DFT results

## InSb(P2O7)2 [Pna21], (100) surface, ending in O over O, half a plane of O and O, from the bulk band edges
DFT (r2SCAN) results
ionisation energy: 9.8 eV

## orthorhombic Y2TiO5 [Pnma, orthorhombic], (001) surface plane, outermost layer O, subsurface Y, from the bulk band edges
hybrid DFT (HSE06) results
ionisation energy: 6.8 eV

## Cs3AlP2 [P2_1/c, monoclinic], (100) surface plane, outermost layer Cs, subsurface Cs and P, from the bulk band edges
r2SCAN+rVV10 results
ionisation energy: 2.1 eV

## Ba5B4O10F2 [C2/c, monoclinic], (10-1) surface plane, outermost layer Ba, subsurface O, from the bulk band edges
DFT (r2SCAN) results
ionisation energy: 4.8 eV

## icosahedral boron arsenide (B6As), (0001) surface plane, outermost layer 3 B, subsurface As, from the bulk band edges
DFT (r2SCAN) results
ionisation energy: 6.6 eV

## CaCuO2 [Cmmm, orthorhombic], (001) surface plane, outermost layer a half layer of Ca, subsurface CuO2, from the bulk band edges
DFT (r2SCAN) results
remark: The ionisation energy lies outside the usual range, so it may be wrong
ionisation energy: 1.2 eV

## Li3TaO4 [P2/c, monoclinic], (001) surface plane, outermost layer Li3TaO4, subsurface Li3TaO4, from the bulk band edges
hybrid DFT (HSE06) results
ionisation energy: 7.8 eV

## Ba2P6O17 [P2_1, monoclinic], (10-1) surface plane, outermost layer O (out of BaO), subsurface a half layer of O, a half layer of O, P, O, Ba (out of BaO) and O, from the bulk band edges
DFT (r2SCAN) results
ionisation energy: 9.2 eV

## cubic RbCdF3, (100) surface plane, outermost layer a half layer of RbF, subsurface CdF2, from the bulk band edges
DFT (r2SCAN) results
ionisation energy: 6.3 eV

## Sr14Al8Ge3 [R-3, rhombohedral], (01-12) surface plane, outermost layer 2 Sr, subsurface Al, from the bulk band edges
hybrid DFT (HSE06) results
ionisation energy: 2.9 eV

## La2Cu2O5 [Pbam, orthorhombic], (010) surface plane, outermost layer O, subsurface La, from the bulk band edges
DFT (r2SCAN) results
ionisation energy: 4.5 eV

## Mg4CdS5 [I-4m2, tetragonal], (1110) surface plane, outermost layer Mg4CdS5, subsurface Mg4CdS5, from the bulk band edges
hybrid DFT (HSE06) results
ionisation energy: 7.0 eV

## Mg6SiO8 [Fm-3m, cubic], (100) surface plane, outermost layer O, subsurface Mg4O2, from the bulk band edges
hybrid DFT (HSE06) results
ionisation energy: 6.5 eV

## Ga2SiTe [I-42d], (001) surface, ending in half a plane of Ga over SiTe, from the bulk band edges
r2SCAN+rVV10 results
ionisation energy: 4.7 eV

## tetragonal BaTiO3 [P4mm], (100) surface, ending in half a plane of TiO2 over BaO, from the bulk band edges
DFT (r2SCAN) results
ionisation energy: 5.9 eV

## Ir2S3 [Pbcn, orthorhombic], (010) surface plane, outermost layer S, subsurface 2 S, from the bulk band edges
hybrid DFT (HSE06) results
ionisation energy: 6.3 eV